DFT results

Within r2SCAN shifted to the HSE06 gap, monoclinic K<sub>3</sub>PdF<sub>6</sub> (P2<sub>1</sub>/c, monoclinic) is found to have a n<sub>∞</sub> of 1.51, an ε<sub>inf</sub> of 2.28, a RI at 589 nm of 1.53, a static electronic birefringence of 0.015, a birefringence Δn at 589 nm of 0.014 and an Abbe number of 35.